PBEsol run on Ir finished: crystal density = 22.67 g/cm3, average nearest-neighbor distance ⟨d_NN⟩ = 2.710 angstrom, length of lattice vector a = 3.833 angstrom, average distance from the Ir site to its 12 nearest neighbors = 2.710 angstrom [measured: density = 22.42 g/cm³ (fcc, 293 K), a = 3.83 Å (fcc, 298 K)]